Simulation summary

Formula & Space group & Theory & Result \\
\hline
MgMnVP₂O₈F₂ & P1, triclinic & r²SCAN+U shifted to the HSE06 gap & refractive index in the long-wavelength limit 1.82; optical permittivity ε_opt 3.31; refractive index at 589 nm 2.47; double refraction at long wavelengths 0.426; optical anisotropy Δn (589 nm) 1.850; lowest photon energy with direct absorption coefficient α_dir ≥ 1 μm⁻¹ 2.18 eV \\
SnNiGdLi & F4̄3m, cubic & r²SCAN shifted to the HSE06 gap & refractive index in the long-wavelength limit 4.56; optical permittivity ε_opt 20.7; refractive index at 589 nm 3.69; lowest photon energy with direct absorption coefficient α_dir ≥ 1 μm⁻¹ 1.16 eV; calculated absorption onset relative to the band gap 0.59 eV; lowest photon energy with direct absorption coefficient α_dir ≥ 10 μm⁻¹ 1.21 eV \\
Sr3Ce2HfAs6 & C2/m & r²SCAN+rVV10 shifted to the HSE06 gap & refractive index in the long-wavelength limit 3.73; optical permittivity ε_opt 13.9; refractive index at 589 nm 2.97; double refraction at long wavelengths 0.493; optical anisotropy Δn (589 nm) 0.198; lowest photon energy with direct absorption coefficient α_dir ≥ 1 μm⁻¹ 1.24 eV \\
SiOF₂ & P2₁, monoclinic & r²SCAN+rVV10 shifted to the HSE06 gap & refractive index in the long-wavelength limit 1.40; optical permittivity ε_opt 1.96; refractive index at 589 nm 1.40; double refraction at long wavelengths 0.009; optical anisotropy Δn (589 nm) 0.009; Abbe coefficient 110 \\
FeTe₂O₅ & Pna2₁, orthorhombic & r²SCAN+U shifted to the HSE06 gap & refractive index in the long-wavelength limit 2.14; optical permittivity ε_opt 4.59; refractive index at 589 nm 2.25; double refraction at long wavelengths 0.030; optical anisotropy Δn (589 nm) 0.029; lowest photon energy with direct absorption coefficient α_dir ≥ 1 μm⁻¹ 2.42 eV \\
CaSiF6 & Fm-3m & r²SCAN shifted to the HSE06 gap & refractive index in the long-wavelength limit 1.33; optical permittivity ε_opt 1.76; refractive index at 589 nm 1.33; Abbe coefficient 130; lowest photon energy with direct absorption coefficient α_dir ≥ 1 μm⁻¹ 10.59 eV; calculated absorption onset relative to the band gap 0.87 eV \\
Pd₂CsCl₅ & Pnma, orthorhombic & r²SCAN+rVV10 shifted to the HSE06 gap & refractive index in the long-wavelength limit 2.02; optical permittivity ε_opt 4.06; refractive index at 589 nm 2.12; double refraction at long wavelengths 0.117; optical anisotropy Δn (589 nm) 0.137; Abbe coefficient 11 \\
PbEuI4 & P2/m & r²SCAN+rVV10 shifted to the HSE06 gap & refractive index in the long-wavelength limit 2.07; optical permittivity ε_opt 4.29; refractive index at 589 nm 2.15; double refraction at long wavelengths 0.057; optical anisotropy Δn (589 nm) 0.076; lowest photon energy with direct absorption coefficient α_dir ≥ 1 μm⁻¹ 2.92 eV \\
IrSF & R3m & r²SCAN shifted to the HSE06 gap with spin–orbit coupling & refractive index in the long-wavelength limit 2.77; optical permittivity ε_opt 7.68; refractive index at 589 nm 3.06; double refraction at long wavelengths 0.767; optical anisotropy Δn (589 nm) 1.015; lowest photon energy with direct absorption coefficient α_dir ≥ 1 μm⁻¹ 2.75 eV \\
PdTl₂Br₃Cl & Amm2, orthorhombic & r²SCAN+rVV10 shifted to the HSE06 gap & refractive index in the long-wavelength limit 2.11; optical permittivity ε_opt 4.46; refractive index at 589 nm 2.22; double refraction at long wavelengths 0.187; optical anisotropy Δn (589 nm) 0.241; lowest photon energy with direct absorption coefficient α_dir ≥ 1 μm⁻¹ 3.18 eV \\
C₂₂H₂₆CdN₈O₆ & P1̄, triclinic & r²SCAN+rVV10 shifted to the HSE06 gap & refractive index in the long-wavelength limit 1.75; optical permittivity ε_opt 3.05; refractive index at 589 nm 1.78; double refraction at long wavelengths 0.278; optical anisotropy Δn (589 nm) 0.315; Abbe coefficient 27 \\
RbTl3In2Br6 & C2/m & r²SCAN+rVV10 shifted to the HSE06 gap & refractive index in the long-wavelength limit 2.17; optical permittivity ε_opt 4.70; refractive index at 589 nm 2.32; double refraction at long wavelengths 0.002; optical anisotropy Δn (589 nm) 0.005; lowest photon energy with direct absorption coefficient α_dir ≥ 1 μm⁻¹ 2.70 eV \\
CuVP₂O₈ & P2₁/m, monoclinic & r²SCAN shifted to the HSE06 gap & refractive index in the long-wavelength limit 1.94; optical permittivity ε_opt 3.78; refractive index at 589 nm 2.03; double refraction at long wavelengths 0.136; optical anisotropy Δn (589 nm) 0.188; lowest photon energy with direct absorption coefficient α_dir ≥ 1 μm⁻¹ 2.78 eV \\
YPuBr6 & C2 & r²SCAN+rVV10 shifted to the HSE06 gap & refractive index in the long-wavelength limit 1.78; optical permittivity ε_opt 3.16; refractive index at 589 nm 1.81; double refraction at long wavelengths 0.044; optical anisotropy Δn (589 nm) 0.050; Abbe coefficient 39 \\
RuAcRa₂O₆ & C2/m, monoclinic & r²SCAN shifted to the HSE06 gap & refractive index in the long-wavelength limit 2.22; optical permittivity ε_opt 4.92; refractive index at 589 nm 2.33; double refraction at long wavelengths 0.020; optical anisotropy Δn (589 nm) 0.038; lowest photon energy with direct absorption coefficient α_dir ≥ 1 μm⁻¹ 3.02 eV \\
Hg₃Rb₂Cl₈ & C2/m, monoclinic & r²SCAN+rVV10 shifted to the HSE06 gap & refractive index in the long-wavelength limit 1.76; optical permittivity ε_opt 3.11; refractive index at 589 nm 1.80; double refraction at long wavelengths 0.183; optical anisotropy Δn (589 nm) 0.200; Abbe coefficient 28 \\